DFT results

| crystal | symmetry | system | theory | distance between Ce and its nearest neighbor O in the +2 charge state [Å] | Ce off-site displacement, q = +2 [Å] | distance between Ce and its nearest neighbor O in the 0 charge state [Å] | Ce off-site displacement, q = 0 [Å] | distance between Ce and its nearest neighbor O in the -2 charge state [Å] | Ce off-site displacement, q = -2 [Å] |
|---|---|---|---|---|---|---|---|---|---|
| monoclinic tungstic oxide | P2₁/c | substitutional Ce on the W site | r²SCAN | 2.07 | 0.09 | 2.06 | 0.14 | 2.08 | 0.08 |